First-principles data

monoclinic ordered Mg₀.₆Zn₀.₃Cd₀.₁ in Cm by r²SCAN (remark: doubtful: the cell and its end members may not have kept one structure) -> ΔE_mix vs. Immm Mg₃Zn₂ and Immm Mg₃Cd₂ 6.989 meV atom⁻¹